{"compound": "W on Ru's site in amorphous Ru46W28N26", "system": "mean over sites", "method": "PBEsol on r2SCAN geometries", "remark": "not checked against measurements; a learned potential made the glass; only 2 sites gave a value", "substitutional defect formation energy (bulk W and bulk Ru reservoirs) [eV]": -0.52}
{"compound": "Al(CH3)2Cl adsorbed on Al-terminated γ-TiAl(110) precovered with 8.8 CH3 per nm²", "system": "1.37 nm² cell", "method": "rev-vdW-DF2", "remark": "the surface itself rearranges; the layer rearranges into a lower form than its reference; an adsorbed state may be short-lived; the layer has a lower arrangement that the search missed; the search may have missed a lower arrangement of the layer; may include a further rebuilding of the surface; the layer is metastable", "net adsorbate charge (Bader partitioning of the electron density) [e]": -0.59, "adsorbate-induced work function change [eV]": 0.15, "highest harmonic wavenumber of the adsorbate [cm⁻¹]": 3069}
{"compound": "hydroxylated wurtzite ZnO(0001), with 5.6 bridging OH per nm²", "system": "reaction OH* + N2H4 → NHNH2* + H2O (surface group's replacement), 1.08 nm² cell", "method": "transition-state theory on rev-vdW-DF2//r2SCAN+rVV10", "remark": "not checked against measurements; a more strongly bound state lies off this path; the polar slab has an unscreened field; the product isn't quite the equation's; the products lie above the transition state", "log10 k_ads→TS (k in s⁻¹) at 100 °C": 10.9, "log10 k_ads→TS (k in s⁻¹) at 200 °C": 11.2, "log10 k_ads→TS (k in s⁻¹) at 300 °C": 11.4, "log10 k_ads→TS (k in s⁻¹) at 400 °C": 11.5}
{"compound": "vanadium nitride", "space_group": "P-6m2, No. 187", "system": "migration of the rhodium interstitial", "method": "r2SCAN", "net Bader charge of the Rh atom in the transition state [e]": -0.04, "transition-state rhodium magnetic moment [μ_B]": 0, "transition-state relaxation volume [Å^3]": 23.9, "shortest Rh-N interatomic distance at the saddle point [Å]": 1.81, "shortest Rh-V interatomic distance at the saddle point [Å]": 2.01}
{"compound": "Mo(110)-(2×1)-O surface, 0.5 ML O in threefold hollows", "system": "band of the in-plane vibration of H bonded to three Mo (mixed with the up-and-down vibration of H bonded to three Mo; the higher in wavenumber of 2 such; 2 modes per cell) at the reacting site after the step H2 → H* + H* (H2 dissociates at a bond to H), 1.1 nm² cell", "method": "rev-vdW-DF2", "remark": "not checked against measurements; the product may have lower forms", "IR intensity per cell from the dynamic dipole normal to the surface [km/mol]": 1.6}
{"compound": "surface step Al(CH3)2Cl(ads) → Al(CH3)Cl(ads) + CH3(ads) on Al/Sc-terminated Al3Sc(111) with a preadsorbed Cp coverage of 3.0 nm⁻²", "system": "2.03 nm² cell", "method": "harmonic transition-state theory on rev-vdW-DF2", "remark": "this method missed its lab check on clean surfaces' barriers; the surface itself rearranges; may include a further rebuilding of the surface; any barrier to entering the layer is left out; may be too fast, as any rise to the separated fragments isn't counted", "decadic logarithm of the reactive sticking coefficient at 300 °C in the absence of blocking by the layer": -6.6}
{"compound": "monoclinic arsenic triselenide", "space_group": "P2_1/c, No. 14", "system": "chromium replacing arsenic, on the 4e site with 3 Se neighbours at a mean 2.42 Å", "method": "r2SCAN+rVV10", "remark": "this charge state isn't settled", "nearest-neighbour Cr–Se distance, charge state +1 [Å]": 2.35, "Cr dopant offset from the lattice site at q = +1 [Å]": 0.28}
{"compound": "β-silicon nitride", "space_group": "P6_3/m, No. 176", "system": "aluminum replacing silicon paired with aluminum replacing silicon, in its lowest form at each charge", "method": "r2SCAN", "remark": "the supercell may bias an open shell's anisotropy; not checked against measurements", "lowest principal value of the elastic dipole tensor for q = -1, EF = E_VBM (positive = expansive) [eV]": 13.6, "intermediate principal value of the force dipole tensor (elastic dipole, positive for dilation of the crystal) in the -1 charge state, EF at the valence band top [eV]": 14.0, "largest eigenvalue of the defect force-dipole tensor at charge -1, with the Fermi level at the valence band edge (positive when the defect expands the lattice) [eV]": 17.3}
{"compound": "gas-phase reaction W(CO)5(NMe3) → W(CO)4(NMe3) + CO", "method": "a collision-limit estimate on CCSD(T)//PBE0-D3(BJ)", "remark": "not checked against measurements", "upper bound on log10(k∞/s⁻¹) at 200 °C": 0.6, "upper bound on log10(k∞/s⁻¹) at 300 °C": 3.6, "upper bound on log10(k∞/s⁻¹) at 400 °C": 5.8}
{"compound": "hydroxylated m-HfO2(-111) slab with 2.3 singly coordinated and 2.3 bridge-bonded OH groups per nm² of surface", "system": "surface O atom (bonded to Hf, and to Ga of the adsorbate; 0.1 Å above the adsorbate-free surface's top heavy atom) beside the adsorbed product of the step O-H* + O-Ga(OH)2* → (O)2Ga(OH)* + H2O (earlier: GaMe3 binds at O-H and loses Me as CH4, then H2O replaces the grafted group's Me with OH, releasing CH4 (twice)), coverage 0.76 per nm²", "method": "PBEsol ΔSCF on r2SCAN+rVV10 geometries", "remark": "its lab check passed, but had no case like this; the product may have lower forms", "BE(O 1s) relative to E_vac of the surface prior to adsorption (single-line experimental calibration) [eV]": 535.09, "O 1s BE shift from the substrate signal [eV]": -0.25}
{"compound": "amorphous mixed oxide of indium, gallium and zinc in the atomic proportions 1:1:4", "system": "Zn atom (bonded to 4 O at 1.95 to 2.02 Å), defect-free, quenched sample 5", "method": "LAK on r2SCAN geometries", "remark": "such values missed their lab check; a learned potential made the glass", "⁶⁷Zn quadrupolar coupling constant C_Q [MHz]": -8.7}
{"compound": "CuAu-ordered GaAlAs2", "space_group": "P-4m2", "system": "I on As's site, an ordered alloy", "method": "HSE06", "remark": "a further charge may be stable", "upper limit of the stable charge-state range [e]": 2, "lowest stable net charge [e]": 0.00}
{"compound": "O vacancy close to the o-Hf0.5Zr0.5O2(100)/a-Al2O3 heterointerface", "system": "5.1 Å into the amorphous Al2O3 from interface 1, total charge +1, reaction: H in the O vacancy → the vacancy + H on a nearby anion", "method": "HISS", "remark": "one path at one site in one model; an end point may not be fully relaxed; not checked against measurements", "Ea,fwd [eV]": 3.36, "reverse activation energy [eV]": 0.29, "reaction energy [eV]": 3.07}
{"compound": "amorphous mixed oxide of indium, gallium and zinc in the atomic proportions 4:1:1", "system": "O atom (neighbours Ga at 1.88 Å (which has 4 O), In at 2.20 Å (5 O), In at 2.22 Å (6 O), In at 2.32 Å (6 O)), defect-free, quenched sample 7", "method": "HSE06 ΔSCF on r2SCAN geometries", "remark": "not checked against measurements; a learned potential made the glass", "EB(O 1s) − ⟨EB(O 1s, defect-free film)⟩ [eV]": 0.44}
{"compound": "zinc-blende GaAs", "space_group": "F-43m", "system": "Au on Ga's site, charge 0, spin 1, about C3v symmetry, nucleus: As with 4 Ga at 2.45 Å, 6.26 Å from the atom with the most spin, mean of 3 alike", "method": "PBEsol on HSE06 geometries", "remark": "the ground state is unsure; sensitive to the k-mesh", "⁷⁵As nuclear quadrupole coupling constant [MHz]": -3.17, "Voronoi spin population of the atom [electrons]": 0.021}
{"compound": "cobalt", "space_group": "P6_3/mmc, No. 194", "system": "in shear on (10-10) along [0001], other stresses relaxed", "method": "PBEsol", "volume strain εV under 1.4% applied shear strain [%]": 0.0, "volume strain εV under 3.5% applied shear strain [%]": 0.1, "volume strain εV under 7% applied shear strain [%]": 0.3, "volume strain εV under 8.8% applied shear strain [%]": 0.4, "volume strain εV under 9.7% applied shear strain [%]": 0.5, "volume strain εV under 10.5% applied shear strain [%]": 0.6}